DFT results

SevenNet-l3i5 (machine-learned potential) predicts that trigonal In$_{3}$As$_{2}$S (P$\bar{3}$m1) has a lowest optical-branch frequency at the BZ center (negative for an imaginary mode) of 15.86 cm-1.
PET-MAD-S 1.6 (machine-learned potential) gives hexagonal ScPo (P6$_{3}$/mmc) a lowest optical-branch frequency at the BZ center (negative for an imaginary mode) of 87.40 cm-1.
r2SCAN predicts that tetragonal In$_{3}$Ga$_{2}$Al$_{2}$P$_{7}$ (I$\bar{4}$m2) (in the In$_{3}$Ga$_{2}$Al$_{2}$As$_{7}$ lattice) has a lowest optical-branch frequency at the BZ center (negative for an imaginary mode) of 50.04 cm-1.
PET-OMAD-S (machine-learned potential) predicts that hexagonal Cu$_{3}$Sn (P6$_{3}$/mmc) has a lowest optical-branch frequency at the BZ center (negative for an imaginary mode) of 52.42 cm-1.
PBEsol gives tetragonal RhCu$_{2}$Al (I4/mmm) a lowest optical-branch frequency at the BZ center (negative for an imaginary mode) of 159.5 cm-1.
optB88-vdW gives 3R-TaS$_{2}$ (R3m) (-3% [0001] uniaxial strain) a lowest optical-branch frequency at the BZ center (negative for an imaginary mode) of 225.3 cm-1.
PBEsol predicts that trigonal Cu$_{2}$Ga$_{3}$ (P$\bar{3}$m1) (+1.5% [0001] uniaxial strain) has a lowest optical-branch frequency at the BZ center (negative for an imaginary mode) of 89.52 cm-1.
MACE-MPA-0 (machine-learned potential) predicts that orthorhombic MoPAs (Cmc2$_{1}$) (biaxially strained by -0.75% in the (001) plane) has a lowest optical-branch frequency at the BZ center (negative for an imaginary mode) of 127.8 cm-1.
r2SCAN predicts that monoclinic LaGaSe$_{2}$ (P2$_{1}$) has a lowest optical-branch frequency at the BZ center (negative for an imaginary mode) of 58.27 cm-1.
GFN1-xTB (tight binding) predicts that NbWSSe3 (P3m1) (-0.8% biaxial strain in the (0001) plane) (remark: doubtful: it relaxed to a cell whose proportions differ from the given one's by over 8%) has a lowest optical-branch frequency at the BZ center (negative for an imaginary mode) of 12.29 cm-1.
PET-OMat-S+D3(BJ) (machine-learned potential) predicts that hexagonal BaSrPH (P6$_{3}$mc) has a lowest optical-branch frequency at the BZ center (negative for an imaginary mode) of 54.56 cm-1.
PET-OMAD-S (machine-learned potential) predicts that Ti2Nb4C3 (P-3m1) has a lowest optical-branch frequency at the BZ center (negative for an imaginary mode) of 44.67 cm-1.
HISS gives NiAu2Zn (Fm-3m) a lowest optical-branch frequency at the BZ center (negative for an imaginary mode) of 100.6 cm-1.
PBEsol gives NaReCl6 (R-3) a lowest optical-branch frequency at the BZ center (negative for an imaginary mode) of 53.10 cm-1.
HSE06 gives Rb3YCl6 (R-3) a lowest optical-branch frequency at the BZ center (negative for an imaginary mode) of 47.18 cm-1.
MEAM (force field) predicts that AuCd-type MoPt (+1% [001] uniaxial strain) has a lowest optical-branch frequency at the BZ center (negative for an imaginary mode) of 75.17 cm-1.
PBEsol predicts that tetragonal AgPtNiZn (I$\bar{4}$m2) has a lowest optical-branch frequency at the BZ center (negative for an imaginary mode) of 140.8 cm-1, a basal-plane ρ$_{e}$-ph at 300 K of 6.294 μΩ-cm, a phonon-limited resistivity along the c axis at 300 K of 5.216 μΩ-cm, an electron-phonon coupling constant λ of 0.192 and an electron mean free path λ (300 K) of 15.83 nm.
HSE06 gives triclinic AlIn$_{3}$N$_{2}$PAs (P1) (-1% [001] uniaxial strain) a lowest optical-branch frequency at the BZ center (negative for an imaginary mode) of 83.25 cm-1.
PET-OMat-S (machine-learned potential) gives Ru4NiPd3Si4 (I-42m) a lowest optical-branch frequency at the BZ center (negative for an imaginary mode) of 48.30 cm-1.
PBEsol predicts that tetragonal NaLiSrSiO$_{4}$ (I$\bar{4}$) has a lowest optical-branch frequency at the BZ center (negative for an imaginary mode) of 148.6 cm-1, an average high-frequency dielectric constant of 3.028, a mean long-wavelength refractive index of 1.740 and a birefringence (n$_{e}$ − n$_{o}$) of 0.029.
PBEsol gives trigonal AuGeBi (P3m1) a lowest optical-branch frequency at the BZ center (negative for an imaginary mode) of 77.07 cm-1.
HSE06 predicts that trigonal Co$_{2}$AlGa$_{2}$ (P$\bar{3}$m1) has a lowest optical-branch frequency at the BZ center (negative for an imaginary mode) of 158.9 cm-1.
r2SCAN predicts that trigonal Hg$_{4}$SiGe$_{3}$Te$_{4}$ (P3m1) (biaxially strained by -0.75% in the (0001) plane) has a lowest optical-branch frequency at the BZ center (negative for an imaginary mode) of 35.42 cm-1.
PBEsol gives Sc2InAlN4 (R-3m) (+0.75% biaxial strain in the (0001) plane) a lowest optical-branch frequency at the BZ center (negative for an imaginary mode) of 117.7 cm-1, an average lattice thermal conductivity at 300 K of 7.980 W/(m K), a κ$_{L}$ (⊥ c, 300 K) of 9.217 W/(m K), a c-axis lattice thermal conductivity at 300 K of 5.507 W/(m K) and a directionally averaged lattice thermal conductivity at 300 K without isotope scattering of 7.985 W/(m K).
r2SCAN predicts that Mg5SSe4 (Immm) has a lowest optical-branch frequency at the BZ center (negative for an imaginary mode) of 95.36 cm-1, an average high-frequency dielectric constant of 5.584 and a mean long-wavelength refractive index of 2.363.
PBEsol predicts that monoclinic ordered Sn$_{0.25}$Si$_{0.25}$Ge$_{0.5}$ (Pm) (ε = +2% along [010], all other strain components zero) has a lowest optical-branch frequency at the BZ center (negative for an imaginary mode) of 44.96 cm-1.
PBEsol predicts that monoclinic Au$_{2}$AgCuIn$_{2}$ (C2) has a lowest optical-branch frequency at the BZ center (negative for an imaginary mode) of 23.57 cm-1.
rVV10 gives ZrHf2SSe5 (P3m1) a lowest optical-branch frequency at the BZ center (negative for an imaginary mode) of 18.19 cm-1.
PET-MAD-S 1.6 (machine-learned potential) predicts that hexagonal MgRhGa (P$\bar{6}$2m) has a lowest optical-branch frequency at the BZ center (negative for an imaginary mode) of 72.39 cm-1.
r2SCAN predicts that rhombohedral Sc$_{2}$S$_{3}$ (R$\bar{3}$c) (biaxially strained by +1.6% in the (11$\bar{2}$0) plane) has a lowest optical-branch frequency at the BZ center (negative for an imaginary mode) of 122.4 cm-1, an average high-frequency dielectric constant of 7.401 and a mean long-wavelength refractive index of 2.720.
r2SCAN predicts that rhombohedral In$_{3}$Ga$_{2}$AsSb$_{4}$ (R3m) (-1.5% [0001] uniaxial strain) has a lowest optical-branch frequency at the BZ center (negative for an imaginary mode) of 27.48 cm-1.
Stillinger-Weber (force field) predicts that rhombohedral Cd$_{4}$Zn$_{3}$S$_{6}$Se (R3m) (at p = 1 GPa) has a lowest optical-branch frequency at the BZ center (negative for an imaginary mode) of 36.58 cm-1.